DFT results

Calculations on MgRh3Sr2 (R-3m) with TPSS (remark: doubtful: the average over energy may be far from the value at the Fermi level itself, and can even change the other way) yield a D(E) averaged from about 0.4 eV below to about 0.4 eV above EF of 0.919 states/eV per atom.

Calculations on Al2Co2GeSi (Imma) with r2SCAN yield a D(E) averaged from about 0.4 eV below to about 0.4 eV above EF of 0.338 states/eV per atom, a spin polarization ratio near the Fermi energy of 25.19 %, a maximum zone-centre vibrational frequency of the computational cell of 423.5 cm-1 and a largest on-site spin moment of 0.621 μB.